Simulation summary

Q: What does r²SCAN give for FeNi₃ in Pmmm?
A: The imaginary part of the interband dielectric function at 0.5 eV is 29, the imaginary part of the interband dielectric function at 0.75 eV is 22, the imaginary part of the interband dielectric function at 1 eV is 28, the imaginary part of the interband dielectric function at 1.25 eV is 32, the imaginary part of the interband dielectric function at 1.5 eV is 30 and the imaginary part of the interband dielectric function at 2 eV is 28.

Task: estimate the r²SCAN result for ScFe₆Zn₆ in Immm.
Answer: magnetic moment per atom 1.0 Bohr magnetons per atom

Task: estimate the r2SCAN+rVV10 result for La₄Zn₃Bi₈ in I4̄2m.
Answer: real part of the dielectric function at 633 nm 7.6 and imaginary part of the dielectric function at 633 nm 22

Task: estimate the r²SCAN result for Li₄EuN₂ in I4₁/amd.
Answer: average Li Bader charge 0.84 e, average Eu Bader charge 1.29 e and average N Bader charge -2.33 e

Task: estimate the r2SCAN with spin–orbit coupling result for Bi₃InSe₆ in R3m.
Answer: spin-splitting energy ΔE (VB) 72 meV, valence-band linear Rashba/Dresselhaus spin-splitting coefficient 1.2 eV Å, SOC-induced conduction-band spin splitting 69 meV and conduction-band spin-splitting coefficient α 1.5 eV Å

Task: estimate the r²SCAN result for PrNdO₂S in P3m1 (remark: 4f levels left out).
Answer: calculated VBM–CBM gap 3.2 eV

Task: estimate the r²SCAN result for Ca₃AgZn₃ in C2/m.
Answer: mean atomic volume 24 Å3/atom

Task: estimate the r²SCAN result for Ni₄IrPd in P4/mmm.
Answer: size of the spin moment per nickel atom with spin-orbit interaction included 0.83 μ_B, size of the spin moment per iridium atom with spin-orbit interaction included 0.54 μ_B, size of the spin moment per palladium atom with spin-orbit interaction included 0.22 μ_B and net spin magnetisation including spin-orbit coupling 3.79 μB per formula unit

Task: estimate the r²SCAN result for CaPt2Sn2 in P21/m.
Answer: average Bader volume of Ca 14.9 Å3, average Bader volume of Pt 27.3 Å3 and average Bader volume of Sn 21.4 Å3

Q: What does r2SCAN+rVV10 shifted to the HSE06 gap give for K₂HfSnTe₄ in P2/m?
A: The long-wavelength limit of the optical refractive index n_∞ is 3.28, the electronic part of the relative permittivity (ε_el) is 10.8, the Δn(λ → ∞) is 1.025, the birefringence (λ = 589 nm) is 0.560, the direct optical absorption onset E_onset at 1 μm⁻¹ is 1.27 eV and the calculated energy difference ΔE (absorption onset minus band gap) is 0.90 eV.

Task: estimate the r²SCAN result for MgPd₂Zn₂Ga₂ in R3̄m.
Answer: unscreened Drude plasma energy 7.13 eV, lowest bare plasma energy over all polarisations 4.30 eV, energy of the lowest plasmon mode 14.25 eV, localized surface plasmon resonance quality factor −ε_1/ε_2 at 633 nm 0.30, solar absorptance at zero transmittance 30 % and VLT (10 nm film) 22 %

Q: What does r²SCAN give for Ca2InSnN in P4/mmm (remark: metallic, and in good metals electrons carry most of the heat)?
A: The B/G ratio is 1.45, the longitudinal acoustic velocity is 4.98 km s⁻¹, the shear sound velocity is 2.99 km s⁻¹, the mean sound velocity v_m is 3.30 km s⁻¹, the characteristic Debye temperature Θ is 352 K and the κ_min is 0.78 W/mK.

Q: What does r²SCAN give for Ba₇In₃O₂ in Cmmm?
A: The ΔH_f is -1.3 eV/atom.

Task: estimate the r2SCAN+rVV10 result for CsYTiS₄ in P2₁/m.
Answer: splitting of the top two valence bands 0.16 eV

Task: estimate the r2SCAN with spin–orbit coupling result for C24H22N8O8Zn in P-1.
Answer: spin-splitting energy ΔE (VB) 0.00 meV, valence-band linear Rashba/Dresselhaus spin-splitting coefficient 0.00 eV Å, SOC-induced conduction-band spin splitting 0.00 meV and conduction-band spin-splitting coefficient α 0.00 eV Å

Q: What does r²SCAN give for K₂MgPuS₄ in P2/m?
A: The number of 3p electrons per potassium atom in filled states is 6.0, the DOS-weighted average of E − E_VBM over occupied K 3p states is -13.35 eV, the number of 6d electrons per plutonium atom in filled states is 2.4, the number of 5f electrons per plutonium atom in filled states is 5.0, the DOS-weighted average of E − E_VBM over occupied Pu 5f states is -1.28 eV and the number of 3p electrons per sulfur atom in filled states is 4.9.